First-principles data

According to r2SCAN, CaSc2TiO6 (space group R3) (300 K) has a lattice thermal conductivity of 7.3 W/(m K), a k_L (no isotope scattering) of 7.4 W/(m K), a κ_ph with boundary scattering for 100 nm grains of 4.7 W/(m K), a phonon thermal diffusivity of 2.7 mm²/s, a C_V/V of 2.68 MJ/(m³ K) and a mode-heat-capacity-weighted average anharmonic linewidth as a percentage of frequency of 2.5.
According to r2SCAN, Sc3O2F5 (space group Pnma) (600 K) has a κ_L,a of 3.5 W/(m K), a κ_L along b of 2.1 W/(m K) and a c-axis lattice thermal conductivity of 2.6 W/(m K).
At the r²SCAN+U level, AgPdCrO4 (space group Imma) (600 K) shows a κ_L,a of 3.4 W/(m K), a κ_L along b of 3.8 W/(m K) and a c-axis lattice thermal conductivity of 2.9 W/(m K).
According to r2SCAN, RbV5S8 (space group Cm) (300 K) has a κ_L,a of 3.0 W/(m K), a κ_L along b of 7.1 W/(m K) and a c-axis lattice thermal conductivity of 2.8 W/(m K).
At the r2SCAN level, AgCu2AsS4 (space group I-42m) (300 K) shows a κ_L,a of 1.3 W/(m K), a κ_L along b of 1.3 W/(m K) and a c-axis lattice thermal conductivity of 0.99 W/(m K).
At the r2SCAN level, Mg3HgS4 (space group Pmn2_1) (300 K) shows a κ_L,a of 4.2 W/(m K), a κ_L along b of 3.4 W/(m K) and a c-axis lattice thermal conductivity of 4.6 W/(m K).
According to r2SCAN, rhombohedral lanthanum tungsten nitride (600 K) has a lattice thermal conductivity of 4.0 W/(m K), a k_L (no isotope scattering) of 4.0 W/(m K), a κ_ph with boundary scattering for 100 nm grains of 3.5 W/(m K), a phonon thermal diffusivity of 1.4 mm²/s, a C_V/V of 2.94 MJ/(m³ K) and a mode-heat-capacity-weighted average anharmonic linewidth as a percentage of frequency of 4.1.
At the r2SCAN level, La2Pd2AsPO2 (space group P4mm) (300 K) (remark: metallic, and in good metals electrons carry most of the heat; the lattice part leaves out scattering by electrons, so may be too high) shows a κ_L,a of 4.3 W/(m K), a κ_L along b of 4.3 W/(m K) and a c-axis lattice thermal conductivity of 1.5 W/(m K).